Simulation summary

Formula; Symmetry; Functional; Remark; Formation energy [eV per atom]
Ca6HfSe5S3; Fmm2, No. 42; PBEsol; -; -2.0
In2Sb2Se3Te3; P1, No. 1; TM; doubtful: it includes the strain energy of another functional's geometry; -0.3